Simulation summary

Crystal	Space group	System	Functional	Remark	Result
a-InGaZnO4 (low density, 5.24 g/cc)	-	O atom (neighbours Zn at 1.91 Å (which has 4 O), Zn at 1.97 Å (4 O), In at 2.11 Å (6 O)), quenched, defect-free, sample ID 3	r2SCAN	not checked against measurements; a learned potential made the glass	ΔE_B(O 1s, initial state) with respect to the pristine-film O average -0.50 eV
the reaction CH3CH2C(O)CHCHCHCHCH* + O* → CH3CH2C(O)CHCHCCHCH* + OH* on Mo(110)	-	-	rev-vdW-DF2	not checked against measurements	energy of reaction with all species adsorbed separately 0.63 eV
reaction Ru(cod)* → Ru* + cod* on Ru(0001)	-	cod: 1,5-cyclooctadiene	harmonic transition-state theory on RPBE//rev-vdW-DF2	DFT didn't follow the whole path	log10 k_fwd (s⁻¹) at 200 °C -3.3; log10 k_fwd (s⁻¹) at 300 °C -0.5; log10 k_fwd (s⁻¹) at 400 °C 1.5; log10 k_b (s⁻¹ per site, unit coverages) at 300 °C 5.2
amorphous Al2O3 with 7.2×10¹⁴ OH/cm²	-	MoO2Cl2 adsorbed on a full inhibitor layer of aniline (bound by aniline + OH* → C6H6N* + H2O; 4.5 per nm²), less one molecule per cell,, 1.11 nm² periodic slab model	transition-state theory on HSE06-D3(BJ)//r²SCAN+rVV10	not checked against measurements; one patch of a glass that a learned potential made; the slab has a lower form; with estimated vibrations	base-10 logarithm of the rate constant for desorption of the intact molecule in s⁻¹ at 250 °C 12.7
amorphous Ga2O3 network	-	one He atom	r²SCAN on r²SCAN+rVV10 geometries	not checked against measurements; a learned potential made the glass	permeation energy barrier ΔE_perm (top of the easiest pathway through the glass, with the free gas as zero), median value for 5 cells 1.46 eV; diffusion energy barrier ΔE_diff (top of the easiest pathway through the glass, with the lowest-energy site as zero), median value for 5 cells 1.32 eV
amorphous HfO2 with 6.7 OH per nm²	-	N atom (bonded to 2 C and Zr; one of 2 alike) of intact adsorbed Zr(NMe2)4, coverage 0.84 per nm²	r²SCAN on r²SCAN+rVV10 geometries	one small patch, and a learned potential made the glass; at best metastable, as a reacted form is lower; a bond of the surface opens	ground-state q_Bader(N) -1.29 e; Bader charge on N in the core-hole state, including the charge of the hole -1.22 e; core-hole-induced increase in the adsorbate's Bader electron count (overestimates CT) 0.14; highest minus lowest initial-state N 1s core-level shift (CLS) among like atoms 0.10 eV
gas-phase reaction YCp2(OMe) → YCp2 + OMe	-	-	PBE0-D3(BJ)	-	d_reactant(Y-O), leaving ligand 2.014 angstrom; cumulative Wiberg-Mayer bond order of the leaving ligand to the remaining fragment 0.95; reciprocal of the compliance constant of the bond that breaks 290 N/m; Bader fragment charge of the leaving ligand before dissociation -0.73 e; electronic dissociation energy to frozen fragments 476 kJ mol⁻¹
amorphous indium gallium zinc oxide with an atomic ratio of In:Ga:Zn = 1:2:1	-	O atom (bonded to 2 In and 2 Zn; 3.59 Å from the defect) at interstitial H (charge -1; as H on metal; nearest metals Zn at 1.8 Å, In at 1.9 Å, Zn at 2.8 Å, Ga at 3.0 Å and Zn at 3.2 Å)	LAK on r²SCAN geometries	such values missed their lab check; a learned potential made the glass; usually not the lowest form at this charge; includes a lasting rearrangement of the glass	¹⁷O quadrupolar coupling constant C_Q -1.69 MHz
pristine Cu(111)	-	F atom (bonded to 3 Cu of the surface) of reacted FNO (split into F (on Cu) and NO (on Cu)), adsorbate coverage of 1.14 per nm²	PBEsol ΔSCF on r²SCAN+rVV10 geometries	not checked against measurements; other products may be lower	chemical shift of the fluorine 1s binding energy relative to fluorine bonded to nitrogen in FNO vapour, corrected by adding the work function of the adsorbate-free surface -3.87 eV
gas-phase reaction Mo(cyclo[CH2CHCHCHCHCHCH])(CO)2 + cyclo[NHSiH2NHSiH2] → MoH(cyclo[CH2CHCHCHCHCHCH])(cyclo[NSiH2NHSiH2])(CO)2	-	second reactant: a molecular model of a silazane ring of two Si; surface modeled: silicon nitride	PBE0-D3(BJ)//ωB97X-D3(BJ)	not checked against measurements; a structure keeps a stray imaginary mode	H(products) − H(reactants) at 298 K -46.5 kJ mol⁻¹
gaseous FeI2(CO)2	-	name: dicarbonyldiiodoiron	PBE0-D3(BJ)//ωB97X-D3(BJ)	not checked against measurements; a ground state's spin is unsure	vertical IP 8.58 eV; adiabatic ionisation potential (AIP) for forming the rearranged cation 8.54 eV; adiabatic electron affinity (EA_a) 2.96 eV
otherwise clean Si(001)-2×1	-	reaction SiH2CH3* → SiH(CH3)* + H* (decomposition of an adsorbed fragment; the group's H moves to a surface Si atom that is bonded to its site, and its Si atom bonds to a surface Si atom that is bonded to its site) at neighbouring atoms of two dimers in one row (Si-SiH2CH3 and Si-H), 2.36 nm² cell	rev-vdW-DF2//r²SCAN+rVV10	not checked against measurements; a bare dimer is flat rather than buckled in some state; a structure isn't fully relaxed; its electronic state is in doubt	ΔE to the best-site product found -0.63 eV
amorphous indium gallium zinc oxide with an atomic ratio of In:Ga:Zn = 2:1:1	-	In atom (bonded to 5 O; 3.75 Å from the defect) at interstitial H (charge -1; as H on metal; nearest metals Ga at 1.7 Å, Ga at 1.7 Å, Ga at 2.8 Å, Ga at 3.1 Å and Zn at 3.3 Å)	LAK on r²SCAN geometries	such values missed their lab check, which had only other elements; a learned potential made the glass; usually not the lowest form at this charge; the sign means little, as η is near 1	¹¹⁵In nuclear quadrupole coupling constant (C_Q) -157 MHz
Ge cluster model GeH(GeH3)(OH)-GeH3 undergoing Ge-Ge oxidation by HO2⁻ in water	-	one-step oxidation, [etchant] = 1 M, 3 extra explicit H2O	PBE0-D3(BJ)/SMD//B3LYP-D4	this method missed its lab check	Gibbs free energy of the reactant complex relative to the separated reactants at 25 °C 8.5 kJ mol⁻¹; Gibbs energy of the transition state relative to the separated reactants (2 Ge-O bonds form, Ge-Ge breaks, O-O breaks and H transfer, 25 °C) 72.9 kJ/mol; ΔG(separated reactants → product complex) at 25 °C -336.8 kJ mol⁻¹
the second intermediate in the aqueous cleavage of the Si-N bond of Si(NH2)2-NH in the ring Si(NH2)2NH(SiH2NH) (a cluster model of silicon nitride) by HF with H3O⁺	-	3 further explicit waters, etchant at 1 mol/L, its parts already together, associative path; at this point: adduct	ωB97M-V/SMD//B3LYP-D4	-	WBI(Si–N_leaving) 0.37; partial charge on the central Si from IAO population analysis 1.81 e; IAO charge q(N) of the leaving atom -0.97 e; WBI(Si–F, new bond) 0.53
wurtzite gallium nitride	-	interstitial Ni, charge +2, spin 1, about C3v symmetry, nucleus: Ga with 4 N at 1.94 to 1.99 Å, 3.79 Å from the atom with the most spin, mean of 3 alike	r²SCAN on HSE06 geometries	the isotropic part lacks core polarization; in a test radical the isotropic part was over 25% off the all-electron value	Fermi contact term for ⁶⁹Ga -1.37 MHz; axial hyperfine coupling constant b of ⁶⁹Ga (with A∥ = a + 2b) 0.80 MHz
gas-phase dissociative electron attachment e⁻ + V(NMe2) → V⁻ + NMe2	-	-	PBE0-D3(BJ)//ωB97X-D3(BJ)	not checked against measurements	thermochemical threshold E_th(0 K) 2.51 eV
V_O in amorphous In-Zn-O (In:Zn = 2:1 at. ratio)	-	sample #2, 168 atoms	HSE06 (relaxed in HSE06)	a learned potential made the glass; not checked against measurements	migration energy for long-range transport measured from the global-minimum site, charge state +2 1.11 eV
interstitial oxygen near the interface between amorphous HfO2 and the underlying amorphous InGaZnO4	-	1.8 Å into the amorphous HfO2 from interface 1, bonded to 3 Hf at charge +2, bonded to 1 Ga + 2 Hf + 1 In at charge -2	HISS	one site in one model; shallow levels aren't counted; a charge that is stable in HSE06 wasn't tried in r2SCAN; the defect moves or rebonds away from this site; its depth differs with its charge	stable charge state at the a-InGaZnO4 VBM 2 e; stable charge state at the CBM of amorphous InGaZnO4 -2 e
elementary step HCO* → CH* + O* on the Al-terminated (110) surface of γ-TiAl	-	-	rev-vdW-DF2	not checked against measurements	energy of reaction with all species adsorbed separately -2.12 eV
amorphous Si2N2O network	-	reaction Si-N + H2 → Si-H + H-N of one molecule with one Si-N bond, minimum from a search over such bonds	r²SCAN+rVV10	barely checked against measurements; a learned potential made the glass; probably about 0.2 eV too low, to judge by coupled cluster on molecules	barrier height ΔE‡ relative to the infinitely separated molecule and glass 1.08 eV
amorphous MoO3 with 4.1 OH/nm² (model of the native oxide on Mo)	-	reaction O-H* + HfCl4 → O-HfCl3* + HCl at a full inhibitor layer of aniline (bound by aniline + OH* → C6H6N* + H2O; 2.7 per nm²), less one molecule per cell,, 1.46 nm² periodic slab model	HSE06-D3(BJ)//r²SCAN+rVV10	not checked against measurements; a structure isn't fully relaxed; one patch of a glass that a learned potential made	net reaction energy with reactants and products at infinite separation -0.55 eV
α-cristobalite SiO2(101) with 4.9 single silanols per nm²	-	reaction O-H* + MoCl5 → O-MoCl4* + HCl, 1.63 nm² cell	HSE06-D3(BJ)//r²SCAN+rVV10	r2SCAN+rVV10 missed its lab check on barriers; a higher saddle may lie on the way	transition-state energy relative to the separated reactants -1.08 eV
Al(N(CH3)2)3Cl* decomposition to Al(N(CH3)2)3* + Cl* on the Al termination of Al3Ta(110)	-	-	harmonic transition-state theory on r²SCAN+rVV10//rev-vdW-DF2	the same calculation in rev-vdW-DF2 missed its lab check on barriers	log10 k_fwd (s⁻¹) at 200 °C 5.8; log10 k_fwd (s⁻¹) at 300 °C 7.2; log10 k_fwd (s⁻¹) at 400 °C 8.2; log10 k_b (s⁻¹ per site, unit coverages) at 300 °C 3.1
neutral Br atom interacting with a neutral Rh atom in vacuum	-	lowest unrestricted SCF solution located	scalar-relativistic r²SCAN	the basis may hold a barely bound electron too tightly	difference between the numbers of majority- and minority-spin electrons at 0.4 Å 2
Cu_3 on clean TiC(100)	-	prior to any reaction with the substrate	RPBE	the same calculation in r2SCAN+rVV10 missed its lab check	energy of the heaped or upright form less the flat-lying form -0.02 eV
ordinary oxygen site in the vicinity of the interface of amorphous SiO2 on amorphous InGaZnO4, model #2	-	1.8 Å into the amorphous SiO2 from interface 2, total charge +1, reaction: O-H → H on another O, sought towards the channel's middle	HISS + transition-state theory with a kT/h prefactor	one path at one site in one model; not checked against measurements	order of magnitude, log10(k/s⁻¹), of the forward rate with zero-point vibrational energy correction at 125 °C 2.5; order of magnitude, log10(k/s⁻¹), of the forward rate with zero-point vibrational energy correction at 400 °C 7.0
intermediate of the gas-phase oxidative addition Mo(CH2CHCH2)Cp(CO) + Si2H6 → Mo(CH2CHCH2)(SiH3)2Cp(CO)	-	singlet, with both the reactant and the product bonds	ωB97M-V//ωB97X-D3(BJ)	not checked against measurements	298 K enthalpy referenced to the isolated reactants -140.9 kJ mol⁻¹
gas-phase dissociative ionization e⁻ + AlCl(OEt) → Al(OEt)⁺ + Cl + 2 e⁻	-	-	ωB97M-V//ωB97X-D3(BJ)	not checked against measurements	thermochemical threshold E_th(0 K) 11.56 eV
CH3NCCH adsorbed on Sc/Si-terminated ScSi(010) (axes c < a < b)	-	-	rev-vdW-DF2	-	closest C(ads)–Sc(surf) contact 2.33 angstrom; closest C(ads)–Si(surf) contact 1.92 angstrom; closest N(ads)–Sc(surf) contact 2.30 angstrom; length of the longest C-H bond within the adsorbed species 1.11 angstrom; d(C–C) in the adsorbate 1.40 angstrom; length of the longest C-N bond within the adsorbed species 1.46 angstrom
wurtzite AlN	P63mc	S on N's site, charge +1	r2SCAN	-	S–Al distance to the 3 nearest Al neighbors 2.20 angstrom; harmonic sulfur–aluminum stretch constant for the 3 closest aluminum atoms 9.8 eV/Å²; distance between S and its 4th closest Al neighbour 2.26 angstrom; S–Al stretching force constant for the 4th nearest Al atom 6.9 eV/Å²
bare W(100) surface	-	one impact of a neutral 8 eV He atom, incident along the normal, on a line that passes 1.86 Å from W at the top and 1.99 Å from W at the top, slab at 0 K	r²SCAN molecular dynamics	not checked against measurements; one trajectory, not a mean	final kinetic energy of the scattered He atom 6.81 eV; reflected He energy as a percentage of its incident energy 85.2 %; exit angle of the scattered He from the surface normal 10 degrees; angular deflection of the scattered helium from its initial direction 170 degrees